DFT results

PET-OMat-S (machine-learned potential) gives orthorhombic InGaAlAs2Sb (Pmn21) (2 + 2 superlattice) an enthalpy of formation of -0.24 eV per atom.

PBE+D3 gives a freestanding sheet of Zn2AsBr (two layers, turned 180°, Br over As) (remark: doubtful) an EA of 4.01 eV.

MACE-MPA-0 (machine-learned potential) gives Nb4AsP3 (Cm) an enthalpy of formation of -0.89 eV per atom.

revPBE predicts that trigonal CdMgZn2S4 (P3m1) has an enthalpy of formation of -0.90 eV per atom.